InGa2AsSb2 [P3m1], neutral As-on-Ga antisite (next to 4 Sb), 24-atom cell by DFT-PBEsol => computed energy gap between occupied and unoccupied states 0.000 eV
rhombohedral ScInGe2Sb2Te8 [R3m, no. 160] by rev-vdW-DF2 => mean density of states in a window of roughly ±0.4 eV centred on EF 0.233 states/eV per atom
ZrTi3N4 [Cmmm], P substituting for N (next to 5 Ti and 1 Zr), 1 in 16 by DFT-PBE => mean density of states in a window of roughly ±0.4 eV centred on EF 0.431 states/eV per atom
PbSnSTe [R3m], neutral Te vacancy, 28-atom cell, from the pure elements by DFT-PBE => formation enthalpy 1.96 eV
rhombohedral HfZrCN [R3m, no. 160] by DFT-PBE => formation enthalpy -1.38 eV per atom
hexagonal Na2LiSn(10-10) [P63/mmc, no. 194], 13.0 Å film by DFT (LDA) => E_vac − EF 3.15 eV
RhCo2 [Immm], (001) surface, 3.8 Å film by DFT-PBEsol (remark: doubtful) => mean density of states in a window of roughly ±0.2 eV centred on EF 1.909 states/eV per atom, spin polarization ratio near the Fermi energy -60.42 %
BiSb3Te6 [Cm], neutral Sb vacancy (site 3 of 3), 30-atom cell, from the pure elements by PET-MAD-S 1.6 (machine-learned potential) (remark: doubtful: it includes the strain energy of another functional's geometry) => formation enthalpy 0.83 eV
trigonal Li6CdTl5 [P3m1, no. 156] by DFT-PBEsol => lattice parameter a 4.795 angstrom, lattice constant c 12.15 angstrom
tetragonal CaCuO2 [P4/mmm, no. 123], Ca_Cu (q = 0), 32-atom cell by optB88-vdW => mean density of states in a window of roughly ±0.4 eV centred on EF 0.152 states/eV per atom
Ca3Hf3Al2C2 [P-4m2] by DFT-r2SCAN => mean density of states in a window of roughly ±0.4 eV centred on EF 0.323 states/eV per atom
NiWO4 [P2/c], (001) surface, 4.9 Å film by DFT-PBEsol => electron affinity χ 6.19 eV
vacancy-ordered double perovskite Cs2SnCl6 [Fm-3m, no. 225], V_Cs (q = 0), 36-atom cell, from the pure elements by SevenNet-0+D3(BJ) (machine-learned potential) => formation enthalpy 4.35 eV
TaNbCo6 [P4/mmm], neutral Co vacancy (next to 8 Co and 4 Nb), 32-atom cell, from the pure elements by r²SCAN+rVV10 (remark: doubtful: it includes the strain energy of another functional's geometry) => formation enthalpy 2.09 eV
tetragonal ordered Si0.5Sn0.25Ge0.25 [P-4m2, no. 115], Ge_Si (q = 0), 32-atom cell, from the pure elements by DFT-PBE => formation enthalpy -0.14 eV
orthorhombic Ti2TaNbNi4Al8 [Fmm2, no. 42] by DFT-PBE => formation enthalpy -0.31 eV per atom